HSE06 predicts that the Zn_Cu defect in tetragonal BeCu2SiTe4 (space group No. 121) (1 in 8) (remark: doubtful: it includes the strain energy of another functional's geometry) has a substitutional energy of 0.49 eV.
HSE06 predicts that the (11-20) surface of CdZn3Se2Te2 (space group P3m1) (4.2 Å film) has a calculated min. direct gap of 3.421 eV.
r²SCAN gives triclinic Cu2InAlSSe3 (space group No. 1) a lattice constant a of 5.623 Å, a cell length b of 5.625 Å and a lattice constant c of 6.854 Å.
GGA-PBEsol gives a (110) film of ZrO2 (about 7 Å thick, with S for the outermost O) an E_vac − E_CBM of 4.11 eV.
HISS gives the (100) surface of orthorhombic Mg2Pd5Al (space group No. 55) (5.4 Å film) a calculated VBM–CBM gap of 0.00 eV.
HSE06 predicts that the Se_S defect (next to 1 Ag, 1 Sc and 2 Sn) in orthorhombic ScAgSnS4 (space group No. 74) (1 in 16) (remark: doubtful: it includes the strain energy of another functional's geometry) has a substitutional energy of 0.12 eV.
r2SCAN+D3(BJ) predicts that orthorhombic Sn2Se3Te (space group No. 31) has a lattice constant a of 3.913 Å, a cell length b of 6.742 Å, a lattice constant c of 12.66 Å, a calculated density of 5.984 g/cm3, a mean NN distance of 2.749 Å and an average layer spacing d_avg of 6.331 Å.
HSE06 predicts that the (010) surface of monoclinic Bi2AsS2 (space group No. 12) (8.1 Å film) (remark: doubtful: the gap is so narrow that the bands may be crossed or inverted) has a calculated VBM–CBM gap of 0.12 eV.